amorphous TiO₂-WO₃-Nb₂O₅ (molar ratio 70.2:23.4:6.4) was studied in r2SCAN+rVV10 (remark: a learned potential made the glass), where its optical relative permittivity ε_opt equals 4.97 and its static dielectric constant ε0 equals 25.3.
Within r2SCAN+rVV10, amorphous Hf₀.₅₃Al₀.₃₄Sr₀.₁₃O₀.₇₅N₀.₆₄ (remark: a learned potential made the glass) is found to have an optical relative permittivity ε_opt of 4.72 and a static dielectric constant ε0 of 17.7.
amorphous Al₂O₃-BaO (molar ratio 36.1:63.9) was studied in r2SCAN+rVV10 (remark: a learned potential made the glass), where its optical relative permittivity ε_opt equals 3.05 and its static dielectric constant ε0 equals 12.0.
amorphous SiO₂-ZrO₂ (39 mol% ZrO₂, balance SiO₂) was studied in r2SCAN+rVV10 (remark: a learned potential made the glass), where its optical relative permittivity ε_opt equals 2.94 and its static dielectric constant ε0 equals 8.53.